Calculated properties

ReIr (P-6m2) was studied in DFT-r2SCAN, where its unscreened free-carrier plasma energy ħω_p equals 7.67 eV, its lowest unscreened intraband plasma energy over electric-field directions equals 7.42 eV, its lowest-energy plasmon equals 14.31 eV, its percentage of solar radiation absorbed by an opaque slab equals 37 %, its fraction of daylight transmitted by a 10-nm-thick film equals 11 % and its spectral width of the indefinite-permittivity range equals 0.00 eV.
Within GW (G0W0@r²SCAN), Bi2Ge2S5 (P-3m1) is found to have a theoretical E_g (direct) of 1.07 eV, a quasiparticle residue at the top of the valence band of 0.76, a spectral weight of the quasiparticle peak at the CBM of 0.78, a theoretical E_gap with SO coupling of 0.66 eV and a theoretical E_g^dir (with SOC) of 0.76 eV.